Crystal, Symmetry, Case, Method, Result
Mg2SeS, "P-4m2, tetragonal", 2 + 2 superlattice, HSE, calculated electronic band gap 3.92 eV
AlAuS2, "R-3m, rhombohedral", -, rev-vdW-DF2, volume 19.4 Å^3/atom
Ga2S2Te, "I4_1md, tetragonal", -, GGA-PBEsol, E_f -0.57 eV/atom
Zr6NiIn2, P-62m, -, HSE, bulk modulus K 111 GPa
Zn2Si, Fm-3m, -, DFT-LDA, bulk modulus K 90 GPa
AlGaNbTi, "Pmmm, orthorhombic", "+2% biaxial strain in the (100) plane, other dimensions held", AM05, "near-Fermi-level density of states (DOS, window half-width ≈ 0.2 eV) 0.592 states/eV per atom; avg. Fermi velocity vF 4.613 10⁵ m/s"
Ba3Sb2O8, R-3m, +2.4% biaxial strain in the (0001) plane, HSE, frequency of the lowest Γ-point optical mode (negative values denote imaginary frequencies) -53.83 cm-1
Ga2In4P3Sb3, "Pmm2, orthorhombic", -, r²SCAN, "frequency of the lowest Γ-point optical mode (negative values denote imaginary frequencies) 32.62 cm-1; κl,avg (300 K) 9.231 W/(m·K); isotropic average of the lattice thermal conductivity tensor at 300 K in the absence of isotopic disorder 9.294 W/(m·K)"